First-principles data

We ran GW (G0W0@PBEsol) on Al4Bi2AsSb (P-42m) and found that its calculated band-gap energy is 0.9 eV.

We ran PBE on Cd4SSeTe2 (Pm) (at 1.5 GPa) (remark: doubtful) and found that its hole effective mass (harmonic mean over directions) is 0.155 m0.

We ran LDA on In8P7As (Cm) and found that its calculated band-gap energy is 0.2 eV.

We ran PBE+D3(BJ) on BiSbS3 (R3m) and found that its calculated lowest direct bandgap is 0.389 eV.

When YAlO3 (R-3c) (at 2 GPa) is calculated with GW (G0W0@PBEsol), the calculated lowest direct bandgap is 7.303 eV.

We ran WC on WNiCuAl (P4mm) and found that its mean density of states in a window of roughly ±0.2 eV centred on EF is 0.531 states/eV per atom and its Fermi-surface average of vF is 4.365 10⁵ m/s.

When LaFe3Si2 (P6/mmm) (spins alternating (0001) planes) is calculated with PBE, the a is 5.304 Å, the lattice parameter c is 3.702 Å, the calculated density is 6.676 g/cm³ and the average nearest-neighbor distance ⟨dNN⟩ is 2.512 Å.

When Y2GaAsN4 (P3m1) (at 3 GPa) is calculated with SevenNet-0 (machine-learned potential), the atomic volume is 15 Å^3/atom.